First-principles data

* natisite-type Li2TiGeO5, at a pressure of 10 GPa: GGA-PBEsol (remark: doubtful) electron effective mass 1.47 mₑ
* gamma-Fe: SevenNet-l3i5 (machine-learned potential) (remark: not the ground state) compression modulus 123 GPa [measured: bulk modulus 127 GPa (fcc, zero-pressure value from linear pressure fit, synchrotron X-ray diffraction)]
* CdZnTe2 (space group P3m1), (0001) biaxial strain, ε = +2%: PBEsol+D3+SOC calculated smallest valence-to-conduction band gap at the same k-point 0.302 eV
* Hf2WTiO8 (space group Pm), (001) biaxial strain, ε = -0.8%: r²SCAN magnetic moment per atom 0.12 μB/atom
* BiRuO3 (space group R3m): GGA-PBE magnetic moment per atom 0.17 μB/atom
* Sb8Se6Te5S, sheet, +2% biaxial strain in its plane: PET-MAD-S 1.6 (machine-learned potential) E(ε) − E(0) 2.741 meV atom⁻¹, average in-plane stress σ2D (+ tensile, − compressive) 0.905 N/m
* GeSi5C6 (space group P31m): PBE+D3(BJ) mean atomic volume 10.5 Å³/atom
* Ta2WCo9 (space group P-3m1): PW91 (remark: doubtful: it includes the strain energy of another functional's geometry) formation energy -0.16 eV/atom
* ZrSeS (space group P2_13): GGA-PBEsol (remark: without LO-TO splitting) highest Γ-point phonon frequency 285 cm-1
* smithsonite (ZnCO3), at a pressure of 10 GPa: GGA-PBE harmonic mean of the directional hole effective masses 1.637 mₑ
* Mg2Ni3P (space group R-3m): GGA-PBEsol mean atomic volume 12.6 Å³/atom
* HfSnO4 (space group Cmmm), at a pressure of 5 GPa: WC mean atomic volume 12.1 Å³/atom